compound	symmetry	system	method	remark	result
platinum cobaltate delafossite	-	Fuchs–Sondheimer p = 0, no grain-boundary scattering, averaged over orientations	r²SCAN + spin-orbit coupling + a Boltzmann size-effect model	not checked against measurements; its bulk resistivity comes from a calculation that missed its lab check	resistivity at 295 K for a film thickness of 5 nm 18900 uOhm cm; resistivity at 295 K for a film thickness of 10 nm 10700 uOhm cm; resistivity at 295 K for a film thickness of 20 nm 6440 uOhm cm; resistivity at 295 K for a film thickness of 50 nm 3700 uOhm cm
boron nitride	-	N knock-on, h-BN structure, bonded to 3 B, 192-atom cell, 0 K, r2SCAN+rVV10 lattice parameters, PKA direction [-0.1 -0.52 0.62 1] in four-index notation, 77° off-bond, 1.2 Å impact parameter on the B atom 3.0 Å ahead, individual trajectory, recoil energy 24.8 eV	PBEsol on r²SCAN geometries	not checked against measurements	excess potential energy ΔE$_{pot}$ over the pristine lattice at the trajectory's highest-energy snapshot 18.55 eV
In(OH)$_{2}$(H$_{2}$O)-AsH$_{2}$ + Cl$_{2}$ reaction in water (In–As bond oxidation, cluster model of InAs)	-	alternative path (not the lowest found) via multi-step oxidation, 3 extra explicit waters, 1 M etchant	ωB97M-V/SMD//B3LYP-D4	this method missed its lab check; rough, as a constrained structure stands in for a saddle; the metal has fewer neighbors than in many solids, so may react far more easily than its film; the metal may hold too few waters; ωB97M-V's barriers on metals are below measured ones	Gibbs energy of activation at 25 °C taken as the largest increase from the reactants or any preceding minimum 17.6 kJ/mol
aqueous cleavage of the Si-Ge bond of Si(OH)-Ge at a corner of a ten-atom cage cut from silicon and capped with H, as on a (111) face, with Si elsewhere (a cluster model of SiGe) by HF	-	extra explicit waters: 3, etchant: 1 M, mechanism: associative	LC-ωPBE-D3(BJ)/SMD//B3LYP-D4	this method missed its lab check; in ωB97M-V/SMD it lies below a neighboring minimum, so is no barrier from that side	ΔG(TS3, H transfer) vs. separated reactants at 25 °C 69.0 kJ/mol
θ-alumina	-	oxygen vacancy (V$_{\mathrm{O}}$), 3-fold Al-coordinated O site, mean distance 1.79 Å, total magnetic moment 1 μB for q = +1 and 0 μB for q = 0, metastable configuration for q = +1	HISS + one-dimensional multiphonon theory with HSE06 coupling	one charge is never the lowest (negative U); such values missed their lab check badly, and real capture can be far faster	direct NMP hole capture cross section, 300 K, charge state 0 8.3e-20 cm²
fluorinated (111) facet of bixbyite Y$_{2}$O$_{3}$ carrying 3.1 F per square nanometre	-	reaction Y* + 3 F* + 2 CH3OH(g) → Y vacancy + YF(OCH3)2(g) + 2 HF(g) at a top Y atom (originally bonded to 3 O and 3 F), A = 1.94 nm² per surface cell	ωB97M-V//r²SCAN+rVV10	r2SCAN+rVV10 missed its lab check on which materials etch	ΔE$_{rxn}$ per atom removed (overall reaction) 10.13 eV
ScCp2Cl adsorbed on Al/Sc-terminated Al3Sc(111) precovered with 15.3 Al per nm²	-	lateral cell area: 2.03 nm²	r²SCAN+rVV10//rev-vdW-DF2	the same calculation in rev-vdW-DF2 missed its lab check on clean surfaces; the surface itself rearranges; the layer rearranges into a higher form than its reference, and a lower one may exist; it binds differently on the clean surface	shift in adsorption energy vs. the clean surface (positive if weaker) -0.16 eV
F/NH-terminated a-Si$_{3}$N$_{4}$ (4.3 F/nm², 4.3 NH/nm²)	-	etch step F2(g) → F (on a further H) + F (on a further N), with the surface's N-H parted, which frees HF (the first reaction of F2 near the Si-N back bond of (*N)3SiF), near the site: one N that starts bonded to Si at 1.74, Si at 1.77 and Si at 1.79 Å, 1.16 nm² cell	r²SCAN+rVV10	this method missed its lab check on barriers; another bond may react more easily; its edge-sharing tetrahedra may be unusually reactive; no saddle was found; one patch of a glass that a learned potential made; one site of one small amorphous model; the barrier from the intact adsorbed state is unknown; the surface is metastable, as it has a lower form	reaction barrier relative to the initial structure of the pathway 0.00 eV
Ga$_{2}$O$_{3}$ (amorphous)	-	O atom (bonded to 3 Ga; 2.73 Å from the defect) at an O vacancy with one H 2.4 Å away (charge -1; as H on metal; the missing O was bonded to 4 Ga; the metals nearest to the vacant site are Ga at 1.2 Å, Ga at 1.5 Å, Ga at 3.2 Å, Ga at 3.4 Å and Ga at 3.4 Å)	DFT (r2SCAN)	not checked against measurements; a learned potential made the glass; metals trap two of the electrons; without the cell's charged background, about 0.2 eV higher per unit of positive charge; with the core hole its sign may differ	O 1s binding energy shift without final-state effects, relative to the O average in the defect-free film -0.44 eV; initial-state contribution to the O 1s binding energy shift, referenced to the same atom with no defect present 0.02 eV
amorphous multicomponent oxide with In, Ga and Zn cations in a mole ratio of 5:1:6	-	O atom (bonded to 1 Ga and 2 Zn at 1.84 to 2.03 Å), melt-quench model no. 7, without defects	r²SCAN with semicore states	such values missed their lab check; a learned potential made the glass	nuclear quadrupole coupling constant C_Q of ¹⁷O 2.45 MHz
isolated Ni adatom on Al(111) under 1.5% biaxial tensile strain	-	-	DFT (PBEsol)	not checked against measurements	adatom migration barrier for hopping in the most favourable direction 0.128 eV; energy barrier for the exchange mechanism with a surface atom 0.046 eV
MgZnO$_{2}$	Pmc2$_{1}$, #26	zinc-site manganese (Mn$_{\mathrm{Zn}}$), ordered alloy	hybrid DFT (HSE06)	this method missed its lab check	highest stable charge state 2 e; q$_{min}$ (lowest stable charge state) 0.00 e
reaction of GeCl$_{4}$ with CH$_{3}$SH to form GeCl$_{3}$SCH$_{3}$ and HCl in the gas phase	-	-	transition-state theory with Eckart tunneling on ωB97M-V//ωB97X-D3(BJ)	this method missed its lab check on rates	log10 per-collision reaction probability (HPL, 100 °C) -18.8; log10 per-collision reaction probability (HPL, 200 °C) -15.8; log10 per-collision reaction probability (HPL, 300 °C) -13.9; log10 per-collision reaction probability (HPL, 400 °C) -12.5
S substituting for Si at the coincidence interface of tetragonal MoSi2(110) with Si-terminated 3C-SiC(111)	-	substituting for Si 1.0 Å from the interface plane, one solute atom per 0.71 nm², matched at 4:9 surface cells, rotated by 0.1°, SiC strained by -2% and -2.3%	DFT (r2SCAN)	not checked against measurements; an idealized interface, with no sites tried inside the SiC	energy of the segregated solute minus that of the solute on a substitutional site in bulk MoSi$_{2}$ -1.84 eV
wurtzite aluminum nitride	P6$_{3}$mc, #186	vacancy–hydrogen defect pair (V$_{\mathrm{N}}$–H$_{\mathrm{i}}$), charge -2, Cs symmetry, local vibrational mode: the 2nd highest of 3	RPBE at r²SCAN's lattice	-	harm. freq. 1418 cm^-1
amorphous multicomponent oxide with In, Ga and Zn cations in a mole ratio of 1:3:6	-	O atom (bonded to 2 Ga and 1 Zn at 1.82 to 1.97 Å), melt-quench model no. 6, without defects	r²SCAN with semicore states	such values missed their lab check; a learned potential made the glass	nuclear quadrupole coupling constant C_Q of ¹⁷O 4.26 MHz